Calculated properties

Calculations on W2RuB12 (Immm, #71) with SCAN yield a formation energy of -0.1 eV/atom.
With DFT-r2SCAN, we obtain for orthorhombic zinc silicon nitride a density of 4.91 g/cm³, an energy above competing phases of -207 meV/atom and a cohesive energy of 4.88 eV/atom.
Calculations on Na2TaWO6 (R32, #155) with phonons alone in r2SCAN, at 300 K yield a mean free path of electrons at 300 K in r2SCAN of 11.0 nm.
With r2SCAN+rVV10, we obtain for Ge3Te2Cl6 (P-3, #147) a volume of 32 Å³/atom.
Calculations on RbCuTeS3 (P213) with r2SCAN+rVV10 yield a bulk modulus of 15 GPa.
With r2SCAN+rVV10, we obtain for HfS3 (hafnium trisulfide) (P21/m, #11) a density-of-states mass of the electrons of 1.36 mₑ, a density-of-states mass of the holes of 2.13 mₑ, an electrons' least distance to the next band, among the states near their edge of 0.64 eV, an electron mass in the lightest direction of 0.28 mₑ, an electron mass in the heaviest direction of 14.2 mₑ and a distance from the electrons' edge to the other spin's of 0.00 eV.
Calculations on Ti3V2O6 (C2/m) (wavelength: 633, thickness: 10) with DFT-r2SCAN (remark: only rough, in a semimetal) yield a ratio of the second-greatest to the greatest of the three principal plasma energies of 0.65.
Calculations on LaScTe2 (R-3m, #166) with DFT-r2SCAN yield a ratio of the second-greatest to the greatest of the three principal plasma energies of 0.93, a share of sunlight that a flat surface absorbs of 52 %, a transmittance of daylight through a film 10 nm thick of 77 %, a plasmonic quality −ε1/ε2 at 633 nm of 0.00, a reflectance at 633 nm of 25 % and a contrast of the reflectance between polarisations at 633 nm of 2 points.
With DFT-r2SCAN, we obtain for SrRhGa4Si2 (P4/mmm, #123) a volume of 19 Å³/atom.
Calculations on a (11-20) slab of GeSiB38As38 (P3, #143) with DFT-r2SCAN (remark: may be polar) yield a surface energy of 1.8 J/m2.
Calculations on Au3Cr7O12 (P63/mcm, #193) (carriers: holes) with DFT-HSE06 (remark: or more, without spin-orbit coupling) yield a hole mass in HSE06, in the heaviest direction of 50 mₑ.
Calculations on BeAlAsTe (Pmm2, #25) with DFT-r2SCAN yield a calculated least direct gap of 1.95 eV.
Calculations on Cs3In2BiAs2 (Cmce) with DFT-HSE06 yield a calculated least direct gap of 0.81 eV and a calculated band gap with spin-orbit coupling of 0.57 eV.
Calculations on the (114) surface of LuNiZnSi2 (I-4m2) (no spin) with DFT-r2SCAN yield a surface energy of 1.6 J/m2.
With r2SCAN+rVV10, we obtain for Li2Ge2S5 (Imm2, #44) a net magnetic moment of 0.0 μB/atom.
With G0W0 with the Wannier-Mott model (from r2SCAN), we obtain for SrHg3Ti4O12 (R3, #146) (remark: with the binding by the Wannier-Mott model) a calculated optical gap by G0W0 and the Bethe-Salpeter equation of 2.67 eV.